DFT results

Crystal & Symmetry & Theory & Lattice thermal conductivity at 300 K by Slack's formula [W/(m K)] \\
\hline
cubic CsNaZrF6 (cesium sodium zirconium fluoride) & F-43m & Slack's formula on r²SCAN's elastic constants & 1.3 \\